Within r2SCAN meta-GGA, rhombohedral ScV₂MoC₃H (space group R3m, rhombohedral) is found to have a total magnetic moment per atom of 0.0 μB/atom. hexagonal TiMo₂C₃ (space group P6₃/mmc, hexagonal) was studied in r2SCAN meta-GGA, where its total magnetic moment per atom equals 0.0 μB/atom. Within r2SCAN meta-GGA, CaTa2O6 (space group P42/mnm) is found to have a total magnetic moment per atom of 0.0 μB/atom. B2 ScRu was studied in r2SCAN meta-GGA, where its total magnetic moment per atom equals 0.0 μB/atom. monoclinic NiSi₅P₄ (space group P2₁, monoclinic) was studied in r2SCAN meta-GGA, where its total magnetic moment per atom equals 0.0 μB/atom. Y2Te3 (space group P2/m) was studied in rev-vdW-DF2, where its total magnetic moment per atom equals 0.0 μB/atom. Within r2SCAN0, GeSiO4 (space group I-4) is found to have a total magnetic moment per atom of 0.0 μB/atom. Within HSEsol, rhombohedral LaSc₃C₃ (space group R3c, rhombohedral) is found to have a total magnetic moment per atom of 0.0 μB/atom. Within HSE06 hybrid DFT, rhombohedral Y₃O₃N (space group R-3m, rhombohedral) is found to have a total magnetic moment per atom of 0.0 μB/atom. orthorhombic SrPtSb₂ (space group Cmcm, orthorhombic) was studied in r2SCAN+rVV10, where its total magnetic moment per atom equals 0.0 μB/atom. tetragonal LiPd₂Ga (space group P4/mmm, tetragonal) was studied in r2SCAN meta-GGA, where its total magnetic moment per atom equals 0.0 μB/atom. tetragonal Rb₅O (space group P4/mbm, tetragonal) was studied in optB86b-vdW, where its total magnetic moment per atom equals 0.0 μB/atom.